| compound | symmetry | system | method | remark | N(E) within ~0.4 eV of EF [states/eV per atom] |
|---|---|---|---|---|---|
| PdTaNbS₆ | Cm | neutral sulfur interstitial (Sᵢ), periodic cell with 27 atoms | DFT (LDA) | - | 0.204 |
| Zr₂CN | P3̄m1 | - | SCAN | - | 0.216 |
| TaSi4C5 | P3m1 | neutral O interstitial, 40-atom cell | DFT-PBEsol | doubtful | 0.146 |
| NbPbS₂ | P6₃/mmc | tellurium dopant on a sulfur site (Te_{S}), 1 out of 16 | PW91 | - | 0.342 |